Calculated properties

amorphous oxide with a metal composition of In:Ga:Zn = 10:1:1, In atom (bonded to 5 O; 3.91 Å from the defect) at an O vacancy (charge +2; the missing O was bonded to 4 In; nearest metals In at 2.1 Å, In at 2.2 Å, In at 2.5 Å, In at 2.7 Å and In at 3.0 Å) by HSE06 on r²SCAN geometries (remark: such values missed their lab check, which had only other elements; a learned potential made the glass; includes a lasting rearrangement of the glass) → quadrupole coupling C_Q of ¹¹⁵In -205 MHz
non-crystalline In-Zn oxide of metal composition In:Zn = 5:1, In atom (bonded to 5 O; 3.76 Å from the defect) at an O vacancy (charge 0; the missing O was bonded to 3 In; nearest metals In at 1.7 Å, In at 1.8 Å, In at 2.1 Å, In at 3.5 Å and In at 3.8 Å) by HSE06 on r²SCAN geometries (remark: such values missed their lab check, which had only other elements; a learned potential made the glass; it may ionize in a larger cell; the sign means little, as η is near 1) → quadrupole coupling C_Q of ¹¹⁵In -82 MHz